Computed values

formula  case  functional  remark  result
F-43m 3C-SiC with O impurities filling 3.12% of the C sites (N_O = 1.5×10²¹ cm⁻³)  periodic doping, neutral charge state, lattice vectors held at pristine r2SCAN values, 3m symmetry at the dopant, SOC off  LAK on r2SCAN geometries  not checked against measurements; another form is close in energy, and other methods may prefer it  number of free electrons per dopant 2
AlP (F-43m) with Si on 1.56% of the Al sites (3.8×10²⁰ cm⁻³)  periodic array of neutral dopants, at the undoped r2SCAN lattice, no spin-orbit coupling  LAK on r2SCAN geometries  not checked against measurements  number of free electrons per dopant 1
V-doped ZnO (P63mc, 1.39% of Zn sites substituted, 5.9×10²⁰ cm⁻³)  regularly spaced neutral dopants, constrained to the pristine r2SCAN cell, no SO coupling  LAK on r2SCAN geometries  not checked against measurements; one dopant per cell can't show mixed charge states  number of free electrons per dopant 1
MgZnO2, Pmc2₁ phase, with 12.5% of Mg replaced by Ce (2.6 × 10^21 cm^-3)  neutral dopants arranged periodically in an ordered alloy, fixed undoped r2SCAN cell, without spin-orbit interaction  DFT (r2SCAN)  not checked against measurements; one dopant per cell can't show mixed charge states  number of free electrons per dopant 1
bulk BP (F-43m) in which C substitutes for 6.25% of the B (N_C = 2.7×10²¹ cm⁻³)  regularly spaced neutral dopants, constrained to the pristine r2SCAN cell, no SO coupling  LAK on r2SCAN geometries  not checked against measurements  number of free electrons per dopant 1
R3m phase of InGaZnO4 with niobium impurities occupying 4% of the gallium lattice sites (4.9×10²⁰ per cm³)  crystalline, separate Ga and Zn layers, periodic dopants (q = 0, site sym. m), undoped r2SCAN cell, w/o SOC  LAK on r2SCAN geometries  not checked against measurements  number of free electrons per dopant 2
Zn2SnO4 (P4122) doped with In on 3.12% of the Zn sites (7.7×10²⁰ cm⁻³)  neutral impurity under periodic boundary conditions, site surrounded by 6 O, site-symmetry group 2, cell held at the undoped r2SCAN lattice, without spin-orbit coupling  TASK on r2SCAN geometries  not checked against measurements; another form is close in energy, and other methods may prefer it  number of free electrons per dopant 1
Cl-doped ZnSe (F-43m, 6.9×10²⁰ cm⁻³, 3.12% of Se sites substituted)  regularly spaced neutral dopants, constrained to the pristine r2SCAN cell, no SO coupling  HSE06 on r2SCAN geometries  not checked against measurements  number of free electrons per dopant 1; computed band gap of the undoped host 2.381 eV
Zn2SnO4 (P4122) with Zr on 6.25% of the Zn sites (1.5×10²¹ cm⁻³)  periodic array of neutral dopants, site beside 6 O, at the undoped r2SCAN lattice, site symmetry 2, no spin-orbit coupling  HSE06 on r2SCAN geometries  not checked against measurements; another form is close in energy, and other methods may prefer it  number of free electrons per dopant 2
chlorine-doped 2H-WSe2 (P63/mmc) at a doping level of 6.7×10²⁰ atoms/cm³ (2.08% Se-site substitution)  layered crystal in bulk form, neutral dopant superlattice, r2SCAN+rVV10 cell parameters of the undoped host, SOC excluded  TASK on r2SCAN+rVV10 geometries  not checked against measurements  number of free electrons per dopant 1